Simulation summary

## Fe$_{7}$W$_{6}$ mu phase
DFT (r2SCAN) results
bulk modulus B$_{0}$: 218 GPa

## (310)-oriented Hf$_{4}$MgN$_{5}$ surface in I4/m
DFT (r2SCAN) results
E$_{surf}$: 1.7 J/m2

## Al$_{2}$Zr$_{3}$O in P4/mbm
DFT (r2SCAN) results
V/N: 18 Å³ per atom

## CaGaGe in P63/mmc
DFT (r2SCAN) results
mass density: 4.56 g/cc
energy above the convex hull of competing phases: -23 meV/atom
cohesive energy (E$_{coh}$): 3.56 eV per atom
DOS(E$_{F}$): 0.24 per eV per atom

## GaZn$_{2}$O$_{2}$N in Cmc2$_{1}$
strained cells' stresses (r²SCAN) results
longitudinal modulus M passed to AMSET: 243 GPa

## AlTi$_{3}$O in Cmcm
anisotropic Eliashberg theory in r²SCAN results
anisotropic Migdal–Eliashberg critical temperature T$_{c}$ calculated with r²SCAN: 0.5 K

## (100)-oriented Pr$_{2}$PbS$_{4}$ surface in I$\bar{4}$2d
r²SCAN+rVV10 results
remark: 4f levels left out
E$_{vac}$ − E$_{VBM}$: 5.1 eV

## Ni$_{2}$Se in P4/nmm, start: PBEsol
G0W0 from PBEsol results
G0W0/PBEsol hot-electron lifetime at 2 eV: 7.1 fs
hot-electron inelastic scattering length at 2 eV by G0W0 starting from PBEsol: 4.5 nm
hole lifetime at 2 eV (G0W0 on PBEsol): 1.2 fs
hot-hole inelastic scattering length at 2 eV by G0W0 starting from PBEsol: 0.1 nm
hot-electron inelastic scattering length at 5 eV by G0W0 starting from PBEsol: 1.2 nm